Computed values

Formula & Space group & System & Theory & Remark & Substitution energy E_sub [eV] \\
\hline
Fe3Ge & Fm-3m & Sn substituting for Fe (next to 4 Fe and 4 Ge), 1 in 24 & MACE-MPA-0 (machine-learned potential) & - & 2.42 \\
rhombohedral CaMnC₂O₆ & #148 & lanthanum at the calcium position, 1/4 substitution & WC & doubtful: it includes the strain energy of another functional's geometry & 1.47 \\
B2 TiRu & #221 & nickel at the ruthenium position, 1/16 substitution & SevenNet-l3i5 (machine-learned potential) & - & 0.61 \\
NaC2O2 & P21/c & K substituting for Na, 1 in 8 & vdW-DF-cx & doubtful: it includes the strain energy of another functional's geometry & -0.12 \\